Simulation summary

## InHf2C (R-3m)
r2SCAN results
remark: without LO-TO splitting
highest zone-center phonon frequency: 598 cm⁻¹

## kesterite ZnCu2GeS4 (I-4)
HSE06 results
remark: without LO-TO splitting
highest zone-center phonon frequency: 382 cm⁻¹

## GaRhIrTi (I-4m2)
r2SCAN results
density of states within about 0.2 eV of the Fermi level: 0.254 states/eV per atom
mean Fermi velocity: 6.947 10⁵ m/s
Drude plasma energy (mean over directions): 4.856 eV
Drude plasma energy (in the basal plane): 1.794 eV
Drude plasma energy (along c): 8.018 eV
resistivity times mean free path, ρλ (mean over directions): 15.01 10⁻¹⁶ Ω m²

## TiLi2O3 (Cmmm)
SevenNet-0+D3(BJ) (machine-learned potential) results
lowest optical phonon at the zone centre (negative if imaginary): -131.4 cm⁻¹

## ordered Hg0.8Cd0.2S (I-4m2)
PET-OMAD-S (machine-learned potential) results
shear modulus (Hill average): 14.57 GPa
Young's modulus (Hill average): 40.38 GPa
elastic constant C11: 84.25 GPa
elastic constant C12: 38.79 GPa
elastic constant C13: 54.13 GPa
elastic constant C33: 68.12 GPa

## Al3Ga3P2Sb4 (P3m1), under uniaxial strain of +0.75% in the [11-20] direction
LDA results
volume: 25 Å³ per atom

## V4Pt (R-3m)
PET-OMat-S (machine-learned potential) results
formation energy: -0.3 eV per atom

## TaTiP (Pmmn)
MACE-MPA-0 (machine-learned potential) results
remark: doubtful: it relaxed to a cell whose proportions differ from the given one's by over 8%
formation energy: -0.8 eV per atom

## AuSr2N (R-3m)
HSE06 results
formation energy: -0.6 eV per atom

## ordered Sc0.25Ga0.25Al0.5N (P-42m), ε_biax = +0.5% in the (001) plane
r2SCAN results
energy relative to the unstrained cell: 0.274 meV/atom
mean in-plane stress, positive in tension: 1.072 GPa

## Ca2LaNi (P4mm)
PBEsol results
formation energy: -0.1 eV per atom

## AlCuCsF6 (C2), keeping the CsAgAlF6 lattice
HSE06 results
net magnetic moment: 0.1 μB per atom

## Hf2Zn2S5O (P1)
PBEsol results
static dielectric constant: 27

## K (Im-3m), +1% biaxial strain in the (001) plane
PBEsol results
density of states within about 0.2 eV of the Fermi level: 0.742 states/eV per atom
mean Fermi velocity: 8.278 10⁵ m/s
Drude plasma energy (mean over directions): 4.220 eV
Drude plasma energy (in the basal plane): 4.221 eV
Drude plasma energy (along c): 4.218 eV
resistivity times mean free path, ρλ (mean over directions): 21.85 10⁻¹⁶ Ω m²
experimental value: unstrained K (Im-3m): plasma energy = 3.94 eV (from optical plasma edge, core polarisation neglected); unstrained K (bcc, Im-3m): plasma energy = 3.72 eV (optical)

## SrSF (C2/m)
HSE06 results
formation energy: -2.8 eV per atom

## CuScSe2 (P-421m)
PBEsol results
calculated smallest direct gap: 0.757 eV

## ordered AlTe0.5S0.5 (C2/m)
AFQMC results
cohesive energy: 3.874 eV/atom

## Al3ZnY4 (P4/mmm)
rSCAN results
density of states within about 0.2 eV of the Fermi level: 0.442 states/eV per atom

## CrSi2-type TaGe2, +2.25% shear deformation between [0001] and [1-100]
MACE-MPA-0 (machine-learned potential) results
energy relative to the unstrained cell: 2.648 meV/atom
shear stress: 2.321 GPa

## Zr2SnS2Se4 (C2)
r²SCAN+D3(BJ) results
mean distance from the Zr site to its 6 nearest neighbours: 2.657 Å

## Al3AsSb2 (P3m1), under an applied pressure of 1 GPa
r2SCAN results
volume: 27 Å³ per atom

## HfSrO3 (Cmcm), ε_biax = +1.5% in the (010) plane
r2SCAN results
energy relative to the unstrained cell: 5.664 meV/atom
mean in-plane stress, positive in tension: 4.437 GPa

## ordered Ba2Si0.5Ge0.5S2Se2 (Pm), under uniaxial strain of -0.75% in the [010] direction
PBEsol results
static dielectric constant: 12

## SnAgTi (F-43m)
PBEsol results
remark: not the ground state
elastic constant C12: 90.06 GPa
elastic constant C44: 42.57 GPa
largest spin moment on one atom: 0.491 μB
Drude plasma energy (mean over directions): 2.876 eV
resistivity times mean free path, ρλ (mean over directions): 15.02 10⁻¹⁶ Ω m²
Poisson's ratio (Hill average): 0.373